Simulation summary

formula  symmetry  case  theory  result
CdSb2  P-3m1  -  r2SCAN+D4  calculated bandgap 0.0 eV
ZrSc4N4  I4/m  -  r2SCAN, Reuss's bound at 300 K  r2SCAN-calculated K_Reuss at room temperature 169.5 GPa
CuFe2Ge2  Pnma  gap: HSE06, wavelength: 248, period: 100, width: 30, height: 150  r2SCAN, with independent particles  film n at 248 nm 2.02; k_film(248 nm) 2.35
(101)-oriented InZn2LiTe4 surface  I-42m  -  r2SCAN+rVV10  surface energy per unit area 0.5 J m⁻²
Ti4Cu3SrO12  Im-3  -  r2SCAN+U  shear modulus μ 125 GPa; E 316 GPa
VHfO4  P2/c  -  r2SCANh  calculated min. direct gap 2.16 eV; calculated Eg (with SOC) 1.98 eV; calculated density 7.97 g/cm3; energy relative to competing phases 9 meV/atom
V15TiO24  P1  -  PBEsol+U  electronic contribution to the dielectric constant 11.56; lowest Γ-point optical vibrational wavenumber 120 cm^-1; ω_max(Γ) with LO–TO splitting 657 cm^-1; ω_min of the polar optical modes 120 cm^-1; static birefringence 1.67
Bi3Au8La  R3m  -  DFT (r2SCAN)  formation energy per atom -0.2 eV/atom
Sc5W2C7  Cmmm  -  DFT (r2SCAN)  volume 13 Å³/atom
In2Sb2Se5  P-3m1  -  r2SCAN+rVV10  compression modulus 41 GPa
ZrNiCuZn  F-43m  -  DFT (r2SCAN)  calculated density 8.12 g/cm3; energy relative to competing phases 49 meV/atom; E_coh 4.22 eV/atom; DOS at the Fermi level 0.76 per eV per atom
WTaAgO6  Ima2  -  at 0 K, r2SCAN+rVV10  largest linear electro-optic coefficient at constant strain 30.59 pm/V; max. n³r^S 309.9 pm/V; n³r^S/ε in the optimum orientation (ε ∥ applied field) 5.00 pm/V
(331)-oriented CrCsN2 surface  Fd-3m  -  DFT (r2SCAN)  surface energy per unit area 0.7 J m⁻²
In2ZrSe3  P21/m  -  DFT (r2SCAN)  volume 28 Å³/atom
CdLu2O4  Fd-3m  -  DFT (r2SCAN)  formation energy per atom -3.1 eV/atom
GaHfCu2  Fm-3m  -  DFT (r2SCAN)  calculated density 10.77 g/cm3; energy relative to competing phases 72 meV/atom; E_coh 4.53 eV/atom; DOS at the Fermi level 0.27 per eV per atom